Simulation summary

DD-PBE0 gives 15R-SiC (R3m) (+0.8% biaxial strain in the (11-20) plane) a calculated lowest direct band-gap energy E_dir of 4.252 eV. Experiment gives unstrained SiC (3C, F-43m) a smallest direct gap of 6.0 eV (298 K).

HSE06 predicts that ScInGa₂N₄ (I4̄) has a calculated lowest direct band-gap energy E_dir of 3.131 eV.

PBEsol predicts that HfAuAl (F-43m) (-0.5% biaxial strain in the (001) plane) has a cell volume per atom of 20.0 Å^3/atom.

SevenNet-l3i5 (machine-learned potential) gives TiGa₂Al (I4̄m2) a G_VRH of 36.38 GPa, an aggregate Young's modulus Y (VRH) of 98.26 GPa, a stiffness matrix element C11 of 153.4 GPa, a stiffness matrix element C12 of 117.3 GPa, a stiffness matrix element C13 of 72.25 GPa and a stiffness matrix element C33 of 160.3 GPa.

r²SCAN+D3(BJ) gives Sr₂TeI₂ (P3̄m1) (remark: without LO-TO splitting) a highest-frequency Γ mode without LO–TO splitting of 154 cm^-1.

PET-OMat-S (machine-learned potential) predicts that In₄GaN₅ (C2/m) has a G_VRH of 89.99 GPa, an aggregate Young's modulus Y (VRH) of 227.5 GPa, a Poisson's ratio from the Hill-averaged bulk and shear moduli of 0.264, a vL (polycrystal) of 5.925 km/s, a S-wave velocity of the polycrystalline material of 3.354 km/s and a Debye temperature from elastic wave velocities of 479.3 K.

LDA gives TaTiW2 (Fm-3m) a formation energy from the elements of -0.04 eV/atom.

PET-OMat-S (machine-learned potential) predicts that YPt₂NiB (P4/mmm) (remark: doubtful: the cell is unstable against strain in DFT) has a stiffness matrix element C11 of 275.1 GPa, a stiffness matrix element C12 of 122.2 GPa, a stiffness matrix element C13 of 116.7 GPa, a stiffness matrix element C33 of 245.1 GPa and a stiffness matrix element C44 of 4.63 GPa.

HSE06+D3(BJ) predicts that LuSc₃C₂Cl₄ (Pm) has a cell volume per atom of 17.9 Å^3/atom.

optPBE-vdW gives Zr3Ti3C4 (C2) a formation energy from the elements of -0.68 eV/atom.

HSE06 predicts that SnPbAuI₇ (P1) has a calculated lowest direct band-gap energy E_dir of 1.437 eV.

HSE06 gives NaCuHgSnS4 (I-4) (on the lattice of AgCuHgSnS4) a calculated electronic band gap of 1.38 eV.